Computed values

At the WC level, the (11-20) surface of Zn2AsBr (R3m) (10.1 Å film) shows an ionisation energy of 4.97 eV.
According to PBEsol, the (100) surface of KAgSb2S4 (C2) (17.1 Å film) has a conduction band minimum below the vacuum level of 3.75 eV.
At the LDA level, a 2D sheet of InSbTe3 (R3m) (1 layer) shows an E_f of -0.14 eV atom⁻¹.
At the PBE level, Mg6SiSnGe (Imm2) shows an E_f of -0.19 eV atom⁻¹.